DFT results

HSE06 run on 4H-SiC, substitutional P on the Si site paired with substitutional vanadium on the Si site, 4H host, spin-1/2 pair with charge +1 on two quasi-cubic silicon sites, roughly C1 symmetry finished: total net spin on carbon atoms = -0.08 electrons, total net spin on phosphorus atoms = 0.01 electrons, total net spin on silicon atoms = 0.05 electrons, total net spin on vanadium atoms = 1.02 electrons
DD-PBE0 on HSE06 geometries run on C in Fd-3m, no. 227, Ru_C defect, +1 charge state, electron spin 1/2, approximately tetragonal (D_2d) center finished: total net spin on carbon atoms = 0.24 electrons, total net spin on ruthenium atoms = 0.76 electrons